P2TeO8 (space group Pnnm), started as Pnnm by HSE06@PBE → computed band gap 1.59 eV